DFT results

Within r2SCAN+U, FeLiO₂ in P4₁2₁2, No. 92 is found to have a largest local moment of 3.71 μB, a spontaneous magnetization of 0.00 T and an energy of the lowest non-ferromagnetic order relative to the ferromagnetic state of -261.8 meV per magnetic atom. As measured, FeLiO2 (tetragonal, I41/amd) has an ordered moment of 4.5 μB (for Fe, 77 K).